DFT results

Task: estimate the r2SCAN result for K4HgP2(11-20) (R-3m) (film 11.2 angstroms in thickness) (remark: doubtful: it includes the strain energy of another functional's geometry).
Answer: surface energy 0.3 J/m2

Q: What does r2SCAN give for SnGe(10-10) (P63mc) (film thickness: 3.7 Å, termination: H)?
A: The electron affinity is 3.4 eV.

Task: estimate the SevenNet-0 (machine-learned potential) result for VCr5Si2 (P-4m2).
Answer: shear modulus (Hill average) 55.58 GPa, Young's modulus (Hill average) 153.6 GPa, highest zone-centre vibration of the computed cell 306.3 cm⁻¹, energy of mixing from V3Si and Cr3Si in the Pm-3n structure -26.36 meV/atom, Poisson's ratio (Hill average) 0.382 and longitudinal speed of sound in a polycrystal 6.697 km/s

Q: What does SevenNet-0 (machine-learned potential) give for In3Ga2AlSb6 (Pm)?
A: The bulk modulus is 39 GPa.

Q: What does r2SCAN give for the neutral Li interstitial in Si2CGe (P3m1) (32-atom simulation cell, with respect to the elemental phases) (remark: doubtful: it includes the strain energy of another functional's geometry)?
A: The formation energy is 1.3 eV.

Task: estimate the HSE06@PBE result for the (11-20) surface of wurtzite MgSe (P63mc) (8.4 Å film).
Answer: calculated smallest direct gap 3.801 eV
Measurements on bulk MgSe (zinc blende, F-43m) find a band gap of 4.05 eV (300 K).

Task: estimate the PBEsol result for substitutional O on the F site (1-fold site) in CdTiH3F3 (Pmmm) (with 8.33% oxygen).
Answer: lattice constant a 3.642 Å, lattice constant b 3.812 Å, lattice constant c 8.602 Å, mean distance from the doped site to its nearest neighbour 1.677 Å and change in volume per atom -0.864 %

Q: What does LDA give for a sheet of Mn2SeTe (P4mm) (3 layers)?
A: The magnetic moment is 0.7 μB/atom.